DFT results

| formula | case | theory | remark | out-of-plane polarisation at the film centre normalised to the bulk value [%] |
|---|---|---|---|---|
| wurtzite Al0.67Sc0.33N(0001) thin-film capacitor with its top and bottom Al(111) electrodes shorted together | 8 cation planes thick, ordered alloy with zigzag chains of the rarer cation, fcc Al strained to fit the film, abrupt single-domain model, with 1/3 N removed and 1/3 O added for each outermost cation at its top interface, polarized away from the top interface | r2SCAN+rVV10 | not checked against measurements | 101 |
| tetragonal P4mm PbTiO3(001) ferroelectric capacitor with Pt(001) electrodes under short-circuit boundary conditions | 21 cation planes thick, ending in PbO, fcc Pt strained to fit the film, abrupt single-domain model | r2SCAN+rVV10 | not checked against measurements | 97 |
| a shorted capacitor of polar (Pca21) ZrO2 (111) between W-ended WN(0001) electrodes | 6 cation planes thick, NiAs-type WN strained to fit the film, abrupt single-domain model, polarization counted from cubic fluorite | r2SCAN+rVV10 | not checked against measurements | 126 |
| hexagonal wurtzite Al0.67Sc0.33N(0001) slab between the Si-terminated (111) surfaces of two CoSi2 electrodes shorted together | 8 cation planes thick, ordered alloy with zigzag chains of the rarer cation, fluorite-type CoSi2 strained to fit the film, abrupt single-domain model | r2SCAN+rVV10 | not checked against measurements; an electrode reconstructed | 101 |
| zero-bias junction of FE Hf0.5Zr0.5O2(001) (Pca2_1) with Ta-terminated TaN(111) on both sides | cation-ordered monodomain film of 8 cation layers, rocksalt TaN electrodes strained to the film lattice, sharp interfaces, P relative to cubic fluorite | r2SCAN+rVV10 | not checked against measurements; an electrode reconstructed | 112 |
| ferroelectric o-phase (Pca21) ZrO2 (001) layer between two grounded Ti (0001) contacts | 8-cation-layer monodomain film, sharp interfaces, hcp Ti electrodes strained to the film lattice, P referenced to cubic fluorite | r2SCAN+rVV10 | not checked against measurements; the film became distorted at an interface | 94 |
| tetragonal P4mm BaTiO3(001) ferroelectric capacitor with V(001) electrodes under short-circuit boundary conditions | 17 cation layers, TiO2-terminated, bcc V strained to match the film, abrupt interfaces, single domain | r2SCAN+rVV10 | not checked against measurements; the electrode is strained by up to 5.9%; carriers spilled into the film in r2SCAN+rVV10, so barriers and fields reflect a pinned band edge, not the interface | 91 |
| wurtzite AlN(0001) thin-film capacitor with its top and bottom Rh(110) electrodes shorted together | 8-cation-layer film, fcc Rh electrodes strained to the film's lattice, monodomain, sharp interfaces | r2SCAN+rVV10 | not checked against measurements | 98 |
| polar Pca2_1 Hf0.5Zr0.5O2(001) slab between two RuAl(110) electrodes held at the same potential | monodomain ordered-alloy ferroelectric 6 cation layers thick, CsCl-type RuAl constrained to its in-plane lattice, abrupt interfaces, polarization with respect to Fm-3m fluorite | r2SCAN+rVV10 | not checked against measurements; the film is so thin that its interfaces distort its middle | 100 |
| hexagonal wurtzite GaN(0001) slab between the Zr-terminated (111) surfaces of two ZrN electrodes shorted together | thickness 8 cation planes, B1-ZrN strained in plane to the ferroelectric, atomically sharp interfaces, monodomain | r2SCAN+rVV10 | not checked against measurements; carriers spilled into the film in r2SCAN+rVV10, so barriers and fields reflect a pinned band edge, not the interface | 103 |
| tetragonal-phase (P4mm) PbTiO3(001) with SrO-terminated SrRuO3(001) top and bottom contacts shorted together | thickness 17 cation planes, terminated by TiO2, in-plane biaxial strain -2%, SrRuO3 in the cubic perovskite structure strained to match the ferroelectric, abrupt junctions, single-domain state | r2SCAN+rVV10 | not checked against measurements; carriers spilled into the film in r2SCAN+rVV10, so barriers and fields reflect a pinned band edge, not the interface | 68 |
| zero-bias junction of FE Hf0.5Zr0.5O2(001) (Pca2_1) with Ti-terminated TiB2(0001) on both sides | monodomain ordered-alloy ferroelectric 8 cation layers thick, AlB2-type TiB2 constrained to its in-plane lattice, abrupt interfaces, polarization with respect to Fm-3m fluorite | r2SCAN+rVV10 | not checked against measurements; a band edge is near the Fermi level in r2SCAN+rVV10, so carriers may spill into the film | 88 |
| wurtzite AlN(0001) thin-film capacitor with its top and bottom W(110) electrodes shorted together | 10 cation layers thick, bcc W strained to match the film, abrupt interfaces, single domain | r2SCAN+rVV10 | not checked against measurements | 101 |
| ferroelectric o-phase (Pca21) Hf0.5Zr0.5O2 (111) layer between two grounded Ru (0001) contacts | hcp ruthenium strained onto a cation-ordered film of 10 cation planes, sharp-interface monodomain model, polarization relative to the cubic CaF₂-type structure | r2SCAN+rVV10 | not checked against measurements | 105 |
| a shorted capacitor of polar (Pca21) Hf0.5Zr0.5O2 (001) between W(001) electrodes | 8 cation planes thick, ordered alloy, bcc W strained to fit the film, abrupt single-domain model, polarization counted from cubic fluorite | r2SCAN+rVV10 | not checked against measurements; the electrode is strained by up to 5.2% | 105 |
| ferroelectric o-phase (Pca21) Hf0.5Zr0.5O2 (001) layer between two grounded Mo (111) contacts | tFE = 8 cation layers, cation-ordered, Mo (bcc) strained to the FE, abrupt interfaces, single domain, P referenced to Fm-3m fluorite | r2SCAN+rVV10 | not checked against measurements; the electrode is strained by up to 6.3%; an electrode reconstructed | 118 |
| shorted capacitor of wurtzite Al0.67Sc0.33N (0001) on Ti-ended TiN(111) and under Al(111) | 8 cation planes thick, ordered alloy with zigzag chains of the rarer cation, rock-salt TiN and fcc Al strained to fit the film, abrupt single-domain model, polarized away from the top interface | r2SCAN+rVV10 | not checked against measurements; the bottom electrode is strained by up to 5.6%; an electrode reconstructed | 105 |
| a shorted capacitor of wurtzite Al0.67Sc0.33N (0001) on Pt(111) and under Al(111) | 8 cation planes thick, ordered alloy with zigzag chains of the rarer cation, fcc Pt and fcc Al strained to fit the film, abrupt single-domain model, polarized away from the top interface | r2SCAN+rVV10 | not checked against measurements; an electrode reconstructed | 106 |
| tetragonal P4mm PbTiO3(001) ferroelectric capacitor with Ag(001) electrodes under short-circuit boundary conditions | 17 cation planes thick, ending in TiO2, fcc Ag strained to fit the film, abrupt single-domain model | r2SCAN+rVV10 | not checked against measurements; the electrode is strained by up to 5.0%; carriers spilled into the film in r2SCAN+rVV10, so barriers and fields reflect a pinned band edge, not the interface | 67 |
| zero-bias junction of FE Hf0.5Zr0.5O2(001) (Pca2_1) with Ti-terminated TiN(111) on both sides | 8 cation planes thick, ordered alloy, rock-salt TiN strained to fit the film, abrupt single-domain model, polarization counted from cubic fluorite, with Ti in place of all the outermost cations at its top interface, polarized toward the top interface | r2SCAN+rVV10 | not checked against measurements; the film became distorted at an interface | 95 |
| polar Pca2_1 Hf0.5Zr0.5O2(001) slab between two VN(110) electrodes held at the same potential | 8 cation planes thick, ordered alloy, rock-salt VN strained to fit the film, single domain, polarization counted from cubic fluorite | r2SCAN+rVV10 | not checked against measurements; the electrode is strained by up to 6.4%; an electrode reconstructed; an interface reacted | 96 |